Crystal, Space group, System, Method, Peak relaxation-time-normalized power factor at 300 K with S at least 100 μV K⁻¹ in absolute value [×10¹⁰ W/(m K² s)], Peak relaxation-time-normalized power factor at 600 K with S at least 100 μV K⁻¹ in absolute value [×10¹⁰ W/(m K² s)]
ordered In0.5Ga0.5F2, "C2/c, no. 15", electron carriers, r2SCAN with spin–orbit coupling, 3.0, 10